First-principles data

Compound	Space group	Case	Theory	Electronic DOS in a window of about ±0.4 eV centered on the Fermi energy [states/eV per atom]
Ca2LaAlN	P4/mmm	neutral calcium vacancy (VCa), 30 atoms/cell	HSE06 hybrid DFT	0.589